At the GGA-PBEsol level, Mg2MoO5 (Cmcm, No. 63) (at 5 GPa) shows a theoretical smallest direct gap of 2.094 eV. According to HSE12, InSnO3 (P-31m, No. 162) (-1.6% biaxial strain in the (0001) plane) has a theoretical smallest direct gap of 3.033 eV and a median photon energy hν for optical transitions of 8.443 eV. According to evGW0@r2SCAN, GaBPAs (R3m) (-1.2% biaxial strain in the (0001) plane) has a theoretical smallest direct gap of 2.327 eV. At the DFT-LDA level, Cu2TiSe2Te (Imm2, No. 44) (+1.5% biaxial strain in the (001) plane) shows a theoretical smallest direct gap of 0.592 eV. According to HSE, Al5P2As3 (I-4m2, No. 119) (at 4 GPa) has a theoretical smallest direct gap of 2.198 eV and a median photon energy hν for optical transitions of 5.717 eV. According to r²SCAN, CsAgO2 (Pmmm, No. 47) has a theoretical smallest direct gap of 1.258 eV. At the B3LYP level, BeCdHgSe3 (Cm) shows a theoretical smallest direct gap of 1.768 eV. According to r2SCAN+D3(BJ), CH4N2Te (P21212, No. 18) has a theoretical smallest direct gap of 2.337 eV. According to TASK, Na4CdAs2 (R-3m, No. 166) (-1.2% biaxial strain in the (0001) plane) has a theoretical smallest direct gap of 2.010 eV. According to HSE, Rb2NaTa3O9 (P-3m1) has a theoretical smallest direct gap of 3.707 eV. At the SOGGA11-X level, KNaLiAg3P2 (R3m, No. 160) (on the lattice of KNaLiAu3P2) shows a theoretical smallest direct gap of 2.718 eV and a median photon energy hν for optical transitions of 5.279 eV. At the WC level, Ba2MgS2Br2 (I4/mmm, No. 139) (+2.4% biaxial strain in the (001) plane) shows a theoretical smallest direct gap of 2.850 eV.